DFT results

Within hybrid DFT (HSE06), LaCuAl4Ge2 (R-3m, rhombohedral) is found to have a near-Fermi-level density of states (DOS, window half-width ≈ 0.2 eV) of 0.159 states/eV per atom.
Within SevenNet-0 (machine-learned potential), NpAl3 (Pm-3m, cubic) (+4.5% uniaxial deformation along [110], cell otherwise fixed) (remark: not the ground state) is found to have a strain energy of 12.77 meV per atom and a uniaxial stress (tension positive) of 4.507 GPa.